Simulation summary

a-In-Zn-O (cation ratio In:Zn = 1:1), O atom (bonded to 4 In; 3.27 Å from the defect) at an O vacancy (charge +2; the missing O was bonded to 3 In and 1 Zn; nearest metals In at 2.0 Å, Zn at 2.2 Å, In at 2.4 Å, In at 2.5 Å and In at 3.5 Å) | DFT (r2SCAN) (remark: such values missed their lab check; a learned potential made the glass) | ¹⁷O NMR quadrupolar coupling parameter C_Q -2.56 MHz | quadrupolar asymmetry parameter η_Q 0.46
a-In-Ga-O (cation ratio In:Ga = 1:2), Ga atom (neighbours O at 1.81, 1.86 and 1.89 Å; nearest metal Ga at 3.00 Å; 1.82 Å from the defect) with the most spin in its sphere at an O vacancy with one H 2.5 Å away (charge 0; as H on metal; the missing O was bonded to 1 In and 3 Ga; the metals nearest to the vacant site are Ga at 1.8 Å, Ga at 2.0 Å, Ga at 2.3 Å, In at 2.6 Å and Ga at 3.2 Å) | DFT (r2SCAN) (remark: a learned potential made the glass; this form is never the stable one in HSE06) | s-orbital spin population in the atom's PAW sphere 0.108 electrons | p-orbital spin population in the atom's PAW sphere 0.113 electrons | l = 2 spin population in the atom's PAW augmentation sphere 0.006 electrons
amorphous In-Ga-Zn oxide (In:Ga:Zn = 4:1:1), O atom (bonded to 4 In; 3.35 Å from the defect) at an O vacancy (charge 0; the missing O was bonded to 4 In; nearest metals In at 1.8 Å, In at 2.0 Å, In at 2.4 Å, In at 2.7 Å and In at 3.6 Å) | DFT (r2SCAN) (remark: such values missed their lab check; a learned potential made the glass; it may ionize in a larger cell) | ¹⁷O NMR quadrupolar coupling parameter C_Q -2.70 MHz | quadrupolar asymmetry parameter η_Q 0.74
amorphous In-Ga-Zn oxide (In:Ga:Zn = 2:1:2), Zn atom (bonded to 4 O; 2.31 Å from the defect) at an O vacancy holding one H (charge -1; as H on metal; the missing O was bonded to 2 In and 1 Ga; nearest metals Ga at 1.6 Å, In at 1.6 Å, In at 2.8 Å, Ga at 3.2 Å and Zn at 3.5 Å) | DFT (r2SCAN) (remark: not checked against measurements; a learned potential made the glass; it may ionize in a larger cell; metals trap two of the electrons, and in HSE06 such forms are almost never as stable as charge +1; without the cell's charged background, about 0.2 eV higher per unit of positive charge; with the core hole its sign may differ) | Zn 1s binding energy shift in the initial-state approximation, relative to the Zn mean in the pristine film 0.03 eV | Zn 1s binding energy shift in the initial-state approximation, relative to the same atom without the defect 0.36 eV